Simulation summary

[DFT (LDA)] MoIr (P-6m2): DOS near E_F (about ±0.2 eV) = 0.760 states/eV per atom, average v_F = 5.906 10⁵ m/s
[DFT (PBE)] IrCuAl2 (P4/mmm), (110) surface, 12.6-Å-thick slab (remark: doubtful): DOS near E_F (about ±0.2 eV) = 0.355 states/eV per atom
[DFT (PBE)] Ni3S2 (R32): DOS near E_F (about ±0.2 eV) = 0.390 states/eV per atom
[DFT (PBEsol)] fct FePt, (110) surface, 5.7-Å-thick slab: DOS near E_F (about ±0.2 eV) = 0.995 states/eV per atom, degree of spin polarisation around E_F = -50.95 %, largest local magnetic moment (spin contribution) = 3.178 μ_B
[DFT (PBEsol)] PdNiGe2 (Pmn21), (100) surface, 3.6-Å-thick slab: DOS near E_F (about ±0.2 eV) = 0.607 states/eV per atom
[DFT (PBEsol)] delafossite PtCoO2 (remark: doubtful): DOS near E_F (about ±0.2 eV) = 0.163 states/eV per atom, average v_F = 6.644 10⁵ m/s
[DFT (LDA)] TiAl (P-6m2), (11-20) surface, 8.5-Å-thick slab: DOS near E_F (about ±0.2 eV) = 0.920 states/eV per atom
[vdW-DF-cx] TiMoSi2 (P21/m): DOS near E_F (about ±0.2 eV) = 0.554 states/eV per atom
[DFT (r2SCAN)] AgPdAl2 (Fm-3m), (110) surface, 4.4-Å-thick slab (remark: doubtful): DOS near E_F (about ±0.2 eV) = 0.267 states/eV per atom
[DFT (PBEsol)] hcp Al, (10-10) surface, 14.8-Å-thick slab (remark: doubtful): DOS near E_F (about ±0.2 eV) = 0.457 states/eV per atom
[DFT (PBE)] AgS (C2/c): DOS near E_F (about ±0.2 eV) = 0.361 states/eV per atom, average v_F = 5.937 10⁵ m/s
[r2SCAN+D3(BJ)] Sr2N (R-3m), (11-20) surface, 9.5 Å film: DOS near E_F (about ±0.2 eV) = 0.350 states/eV per atom
[DFT (PBE)] ordered Ta0.5Nb0.5 (Cmmm), (010) surface, 18.6-Å-thick slab: DOS near E_F (about ±0.2 eV) = 1.256 states/eV per atom
[DFT (PBE)] Sn2Pb3Si3 (P3m1), (11-20) surface, 6.6-Å-thick slab: DOS near E_F (about ±0.2 eV) = 0.274 states/eV per atom
[DFT (PBEsol)] rutile-type RuO2, (001) surface, 9.4-Å-thick slab: DOS near E_F (about ±0.2 eV) = 0.460 states/eV per atom
[DFT (PBE)] Pt2GeSi (P21/m): DOS near E_F (about ±0.2 eV) = 0.267 states/eV per atom
[DFT (PBE)] AuAg (R-3m), (10-10) surface, 5.1 Å film: DOS near E_F (about ±0.2 eV) = 0.320 states/eV per atom
[DFT (r2SCAN)] VCrAs2 (Pmc21), (010) surface, 12.3-Å-thick slab: DOS near E_F (about ±0.2 eV) = 0.617 states/eV per atom
[DFT (LDA)] NiIrSi2 (Pmn21), (100) surface, 6.9 Å film: DOS near E_F (about ±0.2 eV) = 0.533 states/eV per atom
[DFT (PBEsol)] NiCdSn2, thin (10-10)-oriented layer, approximately 7 Å thick, indexed in the ordered unit cell, with Ga on the outermost Sn sites: DOS near E_F (about ±0.2 eV) = 0.427 states/eV per atom
[DFT (LDA)] ordered Sn0.25Si0.25Ge0.5 (P3m1): DOS near E_F (about ±0.2 eV) = 0.066 states/eV per atom
[revPBE] 4H-Ag, (0001) surface, 4.7-Å-thick slab (remark: doubtful): DOS near E_F (about ±0.2 eV) = 0.291 states/eV per atom
[PBE+D3(BJ)] bcc In, (111) surface, 18.7-Å-thick slab (remark: doubtful): DOS near E_F (about ±0.2 eV) = 0.371 states/eV per atom
[DFT (PBE)] AgCuAl2 (R3m), (11-20) surface, 5.8-Å-thick slab: DOS near E_F (about ±0.2 eV) = 0.385 states/eV per atom
[DFT (PBEsol)] CoNiCu (Imm2): DOS near E_F (about ±0.2 eV) = 1.195 states/eV per atom, average v_F = 2.316 10⁵ m/s, degree of spin polarisation around E_F = -73.29 %, largest local magnetic moment (spin contribution) = 1.634 μ_B
[LDA (VWN)] AuZr2 (I4/mmm), (001) surface, 22.8-Å-thick slab: DOS near E_F (about ±0.2 eV) = 0.893 states/eV per atom
[DFT (r2SCAN)] CuAuSn (I4/mmm), (001) surface, 12.8-Å-thick slab (remark: doubtful: the k-mesh, or the interpolation on it, may be too coarse): DOS near E_F (about ±0.2 eV) = 0.388 states/eV per atom
[vdW-DF] HfGe2 (Cmcm), (001) surface, 9.4 Å film (remark: doubtful): DOS near E_F (about ±0.2 eV) = 0.348 states/eV per atom
[DFT (LDA)] InBi (P4/nmm) (remark: doubtful): DOS near E_F (about ±0.2 eV) = 0.284 states/eV per atom
[DFT (PBE)] TiTaSi4 (F222), (110) surface, 4.2-Å-thick slab: DOS near E_F (about ±0.2 eV) = 0.712 states/eV per atom
[DFT (PBE)] WTiO4 (I-4m2), (100) surface, 5.8-Å-thick slab: DOS near E_F (about ±0.2 eV) = 0.345 states/eV per atom
[PBE+D3(BJ)] AgF2 (P21/c), sheet, 1 layer: DOS near E_F (about ±0.2 eV) = 0.807 states/eV per atom